* RuPdMnO6 in C2/c: r²SCAN+U stiffness coefficient c44 82.0 GPa, stiffness coefficient c55 96.6 GPa, stiffness coefficient c66 88.7 GPa, stiffness coefficient c15 63.7 GPa, stiffness coefficient c25 2.2 GPa, stiffness coefficient c35 48.0 GPa
* Ga3CuY2 in Pmm2: r2SCAN stiffness coefficient c44 70.0 GPa, stiffness coefficient c55 64.2 GPa, stiffness coefficient c66 64.5 GPa